Simulation summary

LaNdRh4Pt6 (space group Immm); DFT-HSE06; net spin moment: 0.08 Bohr magnetons per atom